{"formula": "Mn at the (20-21)[1-210] symmetric tilt boundary in hexagonal close-packed Ru", "case": "substitutional at Ru site, 1.39 solute atoms/nm²", "xc": "PBEsol + Landauer transport", "remark": "the same calculation in r2SCAN missed its lab check on pure metals' clean boundaries; what a magnetic solute adds depends strongly on the functional; may not be converged", "spin-resolved specific resistance (spin up) [fΩ m²]": 1.01, "spin-resolved specific resistance (spin down) [fΩ m²]": 1.11}
{"formula": "Mn substituting for Si at the Σ9 (221)[1-10] symmetric tilt grain boundary of fluorite CoSi2", "case": "0.79 at/nm² of solute", "xc": "PBEsol + Landauer transport", "remark": "the same calculation in r2SCAN missed its lab check on pure metals' clean boundaries; what a magnetic solute adds depends strongly on the functional; the functionals differ on the solute's moment; may not be converged", "spin-resolved specific resistance (spin up) [fΩ m²]": 5.71, "spin-resolved specific resistance (spin down) [fΩ m²]": 5.05}